{"compound": "Al2CaPt3", "space_group": "P6/mmm, #191", "system": "neutral native Ca interstitial, periodic cell with 36 atoms", "method": "r2SCAN meta-GGA", "mean density of states in a window of roughly ±0.4 eV centred on E_F [states/eV per atom]": 0.273}
{"compound": "Sc3RhGa2", "space_group": "P4/mmm", "method": "DFT (PBEsol)", "K_0 [GPa]": 103}
{"compound": "CuAl2-type Ta2Ni", "space_group": "I4/mcm", "system": "(100) surface, 6.2 Å film", "method": "r2SCAN meta-GGA", "mean NN distance [Å]": 2.500, "vertical distance between the film's topmost and bottommost nuclei [Å]": 4.512, "smallest interatomic separation [Å]": 2.421}
{"compound": "Ag2Ca3Pd7", "space_group": "C2/m, #12", "system": "neutral Ca monovacancy (16-fold site), periodic cell with 36 atoms", "method": "r2SCAN+SOC", "mean density of states in a window of roughly ±0.4 eV centred on E_F [states/eV per atom]": 0.452}
{"compound": "Co4Ni2Cu", "space_group": "P3m1", "system": "Ru substituting for Co (site 6 of 8), 12.5% Ru", "method": "DFT (PBEsol)", "mean density of states in a window of roughly ±0.4 eV centred on E_F [states/eV per atom]": 1.043, "spin polarisation near the Fermi level [%]": -49.72, "largest on-site spin moment [Bohr magnetons]": 1.746}
{"compound": "IrIn3", "space_group": "Pnma", "system": "(010) surface, 8.3 Å film", "method": "r2SCAN meta-GGA", "remark": "doubtful", "mean density of states in a window of roughly ±0.2 eV centred on E_F [states/eV per atom]": 0.467}
{"compound": "AgAl5Se8", "space_group": "P-42m, #111", "method": "rVV10", "remark": "doubtful: it includes the strain energy of another functional's geometry", "enthalpy of formation [eV/atom]": -0.75}
{"compound": "CaGe2PtSi", "space_group": "I4mm, #107", "system": "(100)-oriented surface, film thickness 4.4 Å", "method": "HSE06 hybrid DFT", "work function Φ [eV]": 4.41}